We ran DFT-HSE06 on Zn_i at the a-SiO2/a-InGaZnO4 interface (model no. 2) (0.7 Å into the amorphous SiO2 from interface 1, bonded to 4 O at charge +2, bonded to 4 O at charge 0) (remark: one site in one model; a metastable level; includes a wider rearrangement of the stack; this method missed its lab check) and found that its E_t − E_v (+1/0), a-InGaZnO4 is 2.00 eV, its CTL (+1/0) depth below the a-InGaZnO4 CBM is 0.62 eV, its E_t − E_v (+1/0), a-SiO2 is 3.43 eV and its CTL (+1/0) depth below the a-SiO2 CBM is 4.04 eV. When an O atom (bonded to 3 Ga; 2.91 Å from the defect) at an O vacancy (charge +2; the missing O was bonded to 3 Ga; nearest metals Ga at 1.9 Å, Ga at 2.2 Å, Ga at 2.9 Å, Ga at 3.0 Å and Ga at 3.2 Å) in amorphous form of Ga2O3 is calculated with DFT-r2SCAN (remark: such values missed their lab check; a learned potential made the glass; includes a lasting rearrangement of the glass), the ¹⁷O quadrupole coupling C_Q (eQV_zz/h) is 6.16 MHz and the EFG asymmetry parameter η is 0.21. When the complex formed by an aluminum atom occupying a silicon lattice site and a fluorine atom occupying a carbon lattice site in 4H-SiC (in its lowest form at each charge) is calculated with DFT-HSE06 (remark: not checked against measurements), the E(+2/0) - E_VBM is 1.46 eV, the pressure coefficient of ε(+2/0) − E_V is 1 meV/GPa and the pressure dependence of the (+2/0) level depth below E_C, d(E_C − E_T)/dP is 1 meV/GPa. We ran r2SCAN+rVV10 on a bilayer of GaSe-type GaInS2 (S-Ga-In-S from the bottom) on SnSe2 midway between AbC AbbA and AbC BccB stacking (sites lettered from the bottom, anions in capitals, strained to a common lattice) (remark: not checked against measurements) and found that its energy relative to AbC AbbA stacking is 16.53 meV per unit cell, its vdW gap d_vdW (atomic plane to atomic plane) is 3.275 Å and its potential step (top vacuum minus bottom vacuum) is -315.8 mV. We ran a mean-field microkinetic model on optB88-vdW//rev-vdW-DF2 (worse than guessing on published processes) on thermal ALD of ZrSi2 on Si-terminated ZrSi2(021) (axes c < a < b) from ZrCpCl3, then SiCl4, then H2 (doses: 10 Pa for 2 s then 100 Pa for 10 s then 100 Pa for 10 s, with 5 s purges) (remark: this model missed its lab check; the model has no sink for the precursor's carbon, so any that stays limits growth; some by-products' volatility is assumed; no growth of ZrSi2, with solid ZrCl3 favoured; that may be false, as this functional puts deposition too far uphill) and found that its net Si atom uptake per ALD cycle at 100 °C is 0.00 atoms/nm², its net Zr atom uptake per ALD cycle at 100 °C is 0.00 atoms/nm², its net Si atom uptake per ALD cycle at 200 °C is 0.00 atoms/nm² and its net Zr atom uptake per ALD cycle at 200 °C is 0.00 atoms/nm². We ran r2SCAN+rVV10//rev-vdW-DF2 on H elimination from adsorbed Ti(CH3)Cl3 to adsorbed Ti(CH2)Cl3 on Al-terminated Al3Ti(110) already carrying 17.1 H/nm² (1.4 nm² cell) (remark: the same calculation in rev-vdW-DF2 missed its lab check on clean surfaces' barriers; the search may have missed a lower arrangement of the layer; a lower path may have been missed; any barrier to entering the layer is left out) and found that its transition-state energy relative to the gas-phase reactant is 0.15 eV. We ran DFT-r2SCAN on bulk AlAs (F-43m) in which 1.56% of the arsenic sites are occupied by tellurium (impurity density 3.4×10²⁰ cm⁻³) (periodic array of neutral dopants, at the undoped r2SCAN lattice, no spin-orbit coupling) (remark: not checked against measurements) and found that its host-core-aligned shift of the valence band maximum (VBM) with doping is -0.022 eV, its spectral weight retained by the valence band edge is 99 %, its Te-projected weight of the valence-band edge is 1.0 %, its CBM shift upon doping, with host-core alignment is -0.030 eV, its CBM spectral weight is 99 % and its Te character of the CBM is 1.6 %. We ran r2SCAN+rVV10 on NiAl(110) + 17.3 F/nm² (adsorbed on the bare surface) (0.92 nm² cell) (remark: a rebuilt layer, which a real surface needn't reach) and found that its mean net atomic charge (Bader) before modification, surface Al that gains 3 added F neighbors is 1.51 e, its mean Bader charge of surface Al bonded to 3 added F, after modification is 2.22 e, its initial mean bond distance to back-bonded Ni neighbors, intact bonds, for surface Al that takes up 3 added F is 2.504 Å and its mean Al–Ni back-bond length after modification, intact back bonds of surface Al bonded to 3 added F is 2.444 Å.